First-principles data

## V2WSi2 (space group No. 127)
TM results
density of states within about 0.2 eV of the Fermi energy: 0.769 states/eV per atom

## MnRh5In4 (space group P4/mmm)
DFT (PBEsol) results
density of states within about 0.2 eV of the Fermi energy: 0.431 states/eV per atom
DOS spin polarization near E_F: 15.34 %
maximum site-projected spin moment: 3.768 μ_B

## Mg3Au2In (101) surface (space group No. 123), 9.5-Å-thick slab
DFT (r2SCAN) results
remark: doubtful
density of states within about 0.2 eV of the Fermi energy: 0.310 states/eV per atom

## Nb5AlSn2 (space group I4/mcm), (101) surface, 6.9 Å film
HISS results
density of states within about 0.2 eV of the Fermi energy: 0.532 states/eV per atom